Simulation summary

| Formula | Space group | Method | Free-carrier plasma frequency [eV] | rms electron group velocity at E_F [×10⁵ m/s] | ρλ [×10⁻¹⁶ Ω m²] | Plasma frequency along the direction where it is lowest [eV] | Maximum plasma frequency [eV] | ρ × λ (best axis) [×10⁻¹⁶ Ω m²] |
|---|---|---|---|---|---|---|---|---|
| Ta3VMoSe10 | R3m | r2SCAN+rVV10 | 1.78 | 2.88 | 47.0 | 0.23 | 2.18 | 31.7 |